bare Ir(111) surface, surface Ir atom (bonded to 9 Ir, and to W of the adsorbate; level with the adsorbate-free surface's top heavy atom) beside intact adsorbed WCl5, adsorbate coverage of 0.98 per nm² by PBEsol ΔSCF on r²SCAN+rVV10 geometries (remark: its lab check passed, but had no case like this) -> Ir 4f7/2 core-level binding energy (CLBE, Fermi-level reference, aligned to one measured peak) 60.61 eV, Ir 4f7/2 binding energy shift relative to the substrate peak -0.19 eV